Computed values

Formula  System  Method  Remark  ΔEB(Al 2p3/2) relative to the substrate line [eV]
bare RuAl(110) surface  surface Al atom (bonded to 6 Ru and 4 Al, and to Cl of the adsorbate; level with the adsorbate-free surface's top heavy atom) beside reacted SiH2Cl2 (split into ClSi (on Ru), 2 × H (on Ru) and Cl (on Al and Ru)), 1.00 nm⁻² coverage  RPBE ΔSCF on r2SCAN+rVV10 geometries  its lab check passed, but had no case like this; other products may be lower  0.98
clean α-Al2O3(0001) surface  surface Al atom (bonded to 3 O, and to O of the adsorbate; 0.3 Å above the adsorbate-free surface's top heavy atom; one of 3 alike) beside intact adsorbed Ti(OiPr)4, 0.73 nm⁻² coverage  PBEsol ΔSCF on r2SCAN+rVV10 geometries  its lab check passed, but had no case like this  -0.20